Simulation summary

Task: estimate the r²SCAN result for low-density amorphous InGaZnO4 (mass density 5.53 g/cm³) containing an H_i defect (q = +1, H attached to an O that binds Zn at 2.05 Å, In at 2.16 Å and In at 2.57 Å, with the second-nearest O 2.24 Å from H) (remark: a learned potential made the glass; this method's wavenumbers just missed their lab check).
Answer: harmonic O-H stretching frequency 3716 cm⁻¹, interatomic distance of the O–H bond 0.968 Å and net atomic charge of H from Bader analysis 0.57 e

Task: estimate the r²SCAN+rVV10//rev-vdW-DF2 result for the reaction [CH3][N]1[Si]2[N]([CH3])[C]12[CH3]* → cyclo[C(CH3)(NCH3)N(CH3)Si]* on Ru(10-11) (remark: the same calculation in rev-vdW-DF2 missed its lab check; a bond is so stretched that an adsorbate may be little more than its pieces; further bonds break past the saddle).
Answer: reaction barrier measured from the adsorbed reactant 0.30 eV

Q: What does GGA-PBEsol give for the band of the rock of CH3 bonded to N (mixed with the umbrella of CH3 bonded to Si; the highest in wavenumber of 4 such; one mode per cell) at the reacting site before the step O-H* + O-SiMe2(NMe2)* → (O)2SiMe2* + HNMe2 (earlier: SiMe2(NMe2)2 binds at O-H and loses NMe2 as HNMe2) on a-SiO2 surface at a coverage of 4.1 OH/nm² (cell area 1.5 nm²) (remark: such values missed their lab check in r2SCAN+rVV10; one small patch, and a learned potential made the glass)?
A: The harmonic frequency is 1226 cm⁻¹.

Q: What does r²SCAN on r²SCAN+rVV10 geometries give for a C atom (bonded to H and 2 C, and to Cu of the surface; one of 2 alike) of intact adsorbed benzaldehyde on uncovered (111) face of copper (at a coverage of 1.14/nm²)?
A: The Q_Bader of C (ground state) is -0.02 e, the QTAIM charge of C in the presence of the core hole, including the hole's charge is -1.29 e, the ΔN_Bader of the adsorbate (core-hole state minus ground state, overestimates charge transfer) is 0.86 and the spread of initial-state C 1s binding-energy shifts over like sites (maximum minus minimum) is 0.05 eV.

Q: What does detailed balance with unit sticking on optB88-vdW//rev-vdW-DF2 give for MoO2 adsorbed on Mo(321) (remark: the same calculation in rev-vdW-DF2 missed its lab check on binding energies)?
A: The log10 of the rate constant for desorption in s⁻¹ at 200 °C is -61.1, the log10 of the rate constant for desorption in s⁻¹ at 300 °C is -47.2 and the log10 of the rate constant for desorption in s⁻¹ at 400 °C is -37.5.

Task: estimate the RPBE//r²SCAN+rVV10 result for the reaction Hf* + 4 F* + H(Me2amd)(g) → Hf vacancy + HfF3(Me2amd)(g) + HF(g) (Me2amd = N,N'-dimethylacetamidinate) at a top Hf atom (originally bonded to already come out onto the surface, 6.3 Å from its site, and has 6 F) on fluorinated (-111) facet of m-HfO2 carrying 18.3 F per square nanometre (rebuilt surface, 1.31 nm² simulation cell) (remark: r2SCAN+rVV10 missed its lab check on which materials etch; the surface has many rebuilt forms, and lower ones may exist; the surface is metastable, as it has a lower form).
Answer: overall reaction energy per atom removed 1.50 eV

Q: What does r²SCAN give for interstitial B in BN (space group F-43m) (charge -1) (remark: such values missed their lab check)?
A: The initial-state N 1s core-level binding energy shift relative to the pristine crystal for an atom 1.3 Å from the defect center is -4.81 eV, the initial-state contribution to the N 1s XPS binding-energy shift from the pristine crystal, averaged over 4 atoms 2.3 Å from the defect centre is -0.74 eV, the nitrogen 1s initial-state chemical shift in binding energy, referenced to the perfect lattice and averaged over the 2 atoms in the lower-valued of 2 distinct sets lying 2.6 Å from the centre of the defect is -0.68 eV, the average initial-state N 1s core-level shift (CLS, binding-energy scale) from pristine bulk for 2 atoms in the shell 2.6 Å from the defect center, higher in value of the shell's 2 environments is -0.42 eV and the initial-state contribution to the N 1s XPS binding-energy shift from the pristine crystal, averaged over 2 atoms 3.1 Å from the defect centre is -0.98 eV.

Task: estimate the HSE06 result for one added water molecule (whole or as two hydroxyls) in amorphous In-Zn oxide (In:Zn = 2:1) (at a site beside a void where it rests at charge 0 as two hydroxyls, with O bonded to Zn at 2.05 Å, In at 2.16 Å, In at 2.22 Å, and O bonded to Zn at 1.93 Å, In at 2.12 Å, Fermi level at the conduction band minimum, against water vapour) (remark: a learned potential made the glass; not checked against measurements, and a related check on crystals missed; without dispersion; one site in one model).
Answer: E^f (q = 0) -0.96 eV

Q: What does DD-PBE0 on HSE06 geometries give for the Mn interstitial (Mn_i) in diamond cubic Si (space group Fd-3m) (charge +1, spin 2, about C3v symmetry, nucleus: Si with 4 Si at 2.34 to 2.35 Å, 4.81 Å from the atom with the most spin, mean of 3 alike)?
A: The integrated spin magnetization in the atom's Voronoi volume is 0.019 electrons.

Task: estimate the r²SCAN result for Pd_Pt at the (111) intrinsic stacking fault in Pt (space group Fm-3m) (remark: this method missed its lab check).
Answer: change in fault energy per 1% of sites, estimated for a dilute random solid solution -1.8 mJ/m²

Task: estimate the r²SCAN+rVV10 result for Bi adatom on suspended single-layer 1H-MoS2 with a single Nb_Mo substitution (remark: this method missed its lab check).
Answer: E_bind at the most favourable binding site, free-atom reference, positive when bound 1.37 eV, transition-state energy relative to the isolated atom, for passage through the sheet 6.45 eV, E_f at the lowest-energy site (μ_Bi = bulk Bi) 1.17 eV, energy relative to bulk Bi at the transition state for passing through 8.99 eV, lowest-energy-site energy with respect to an adatom on the pristine monolayer -1.05 eV and energy difference between the penetration transition state and an adatom on the pristine sheet, positive if the transition state is higher 6.77 eV

Q: What does r²SCAN give for a vacancy–N defect pair (VO–NO) in zircon-type HfSiO4 (net charge -1 e) (remark: such values missed their lab check, which had only other elements; the frozen core may make Hf's shifts 10 to 20% too large)?
A: The initial-state Hf 4f core-level binding energy shift relative to the pristine crystal for an atom 1.7 Å from the defect center is -0.64 eV and the initial-state Hf 4f core-level binding energy shift relative to the pristine crystal for an atom 1.8 Å from the defect center is -1.06 eV.

Task: estimate the optB88-vdW//r²SCAN+rVV10 result for the reaction MoCl5 → MoCl4* + Cl* at a full inhibitor layer of butylphosphonic acid (bound by BuPO3H2 + OH* → PC4H10O3* + H2O; 1.4 per nm²) on a-WO3 with 4.1 OH/nm² (W native oxide model) (1.46 nm² supercell) (remark: not checked against measurements; in the adsorbed product the ligand only bridges to the surface; one patch of a glass that a learned potential made).
Answer: final-state energy with products adsorbed, relative to reactants at infinite separation -0.66 eV

Q: What does HSE06 give for the Au interstitial (Au_i) in β-Si3N4 (charge 0, spin 1/2, about C3h symmetry, nucleus: Si with 4 N at 1.73 Å, 6.06 Å from the atom with the most spin, mean of 6 alike) (remark: the isotropic part lacks core polarization)?
A: The weakest principal silicon-29 hyperfine coupling is -0.92 MHz, the ²⁹Si principal hyperfine coupling constant (intermediate in magnitude) is -0.93 MHz and the ²⁹Si HF tensor principal value Aii (largest in magnitude) is -1.08 MHz.

Q: What does r²SCAN give for Yb-doped rocksalt AlN with 8.33% of the cation sites substituted (fully relaxed, single Al44Yb4N48 SQS) (remark: the same calculation in r2SCAN+rVV10 missed its lab check)?
A: The energy relative to the wurtzite-type (B4) structure is 357.6 meV per formula unit.

Q: What does ωB97M-V/C-PCM//B3LYP-D4 give for Si–O bond cleavage in the silicon oxynitride cluster model SiF3-OSi(NH2)3 by HF together with H3O⁺ in aqueous solution (3 additional explicit water molecules, 1 M preassociated etchant, associative pathway) (remark: this method missed its lab check)?
A: The activation free energy at 25 °C (largest rise from the reactants or any earlier minimum) is 44.1 kJ mol⁻¹ and the log10 of the Eyring rate constant per bond (s⁻¹) at 25 °C and 1 M preassociated etchant is 5.1.

Q: What does r²SCAN give for an extra O atom in amorphous Ta36Si14N50 (mean over cells, at the most stable site) (remark: a learned potential made the glass)?
A: The distance from O to the nearest host atom is 1.83 Å and the coordination number of O is 3.3.

Task: estimate the ωB97M-V without VV10//ωB97X-D3(BJ) result for gaseous SiMe2(NiPr2) (name: (diisopropylamido)dimethylsilicon).
Answer: molecular dipole moment 1.15 D

Q: What does r²SCAN give for B substituting for Si at the coincidence interface of tetragonal MoSi2(110) with Ta-terminated WC-type TaN(0001) (solute substitution for Si at a distance of 0.6 Å from the interface plane, one solute per 0.71 nm², 4:9 surface-cell coincidence, 0.1° rotation, strain on TaN 2.8% and 2.5%) (remark: not checked against measurements; an idealized interface, with no sites tried inside the TaN)?
A: The impurity segregation energy with respect to a substitutional lattice site in bulk MoSi2 (negative if bound) is -0.53 eV.

Task: estimate the HSE06 result for the Na interstitial (Na_i) in cubic Sc2O3 (space group Ia-3) (at the global minimum of its migration energy profile) (remark: not checked against measurements).
Answer: min eig(Pij), elastic dipole tensor, q = +1, EF − E_VBM = 0 (positive for expansion) 8.2 eV, elastic dipole tensor, middle principal component, q = +1, EF at VBM, positive if the defect expands the lattice 8.2 eV and largest principal value of the elastic dipole tensor in charge state +1 with the Fermi level at the VBM (positive for lattice expansion) 8.5 eV

Task: estimate the LAK on r²SCAN geometries result for a Zn atom (bonded to 4 O; 3.73 Å from the defect) at an O vacancy holding one H (charge -1; as H on metal; the missing O was bonded to 1 In and 2 Zn; nearest metals Zn at 1.8 Å, Zn at 2.0 Å, In at 2.2 Å, In at 3.2 Å and Zn at 3.3 Å) in amorphous In-Zn oxide (In:Zn = 1:2) (remark: such values missed their lab check; a learned potential made the glass; it may ionize in a larger cell; metals trap two of the electrons, and in HSE06 such forms are almost never as stable as charge +1).
Answer: zinc-67 quadrupolar coupling C_Q 31.4 MHz

Q: What does LAK + Boltzmann transport with a constant mean free path give for RhTiSi (space group Pnma) (r2SCAN cell and atomic positions, with c > a > b) (remark: not checked against measurements)?
A: The orbital contribution to the transverse MR ratio (3-axis avg., B·λ = 100 T·nm) is 1.3 %, the orbital contribution to the transverse MR ratio (3-axis avg., B·λ = 1000 T·nm) is 34 %, the orbital magnetoresistance with field parallel to current (average of three axes, B times mean free path = 100 T nm) is 0.74 % and the orbital magnetoresistance with field parallel to current (average of three axes, B times mean free path = 1000 T nm) is 17 %.

Task: estimate the r²SCAN molecular dynamics result for one impact of a neutral 25 eV He atom on bare W(100) (incident along the normal, on a line that passes 1.18 Å from W at the top and 1.37 Å from W 1.5 Å below the top, slab at 0 K, depths below the host's highest atom, negative above it) (remark: one trajectory, not a mean).
Answer: instantaneous separation r between the projectile and its nearest neighbour at 53.3 fs 3.93 Å

Q: What does PBE0-D3(BJ) give for the gas-phase reaction Te(OEt)2 + NH3 → Te(NH2)(OEt) + EtOH (remark: not checked against measurements; the barrier from the reactants' complex may be much higher)?
A: The enthalpy of activation at 298 K (one step, relative to separated reactants) is 63.8 kJ mol⁻¹ and the Eyring activation entropy of one step at 298 K and 1 bar, with separated reactants as reference is -150 J/(mol K).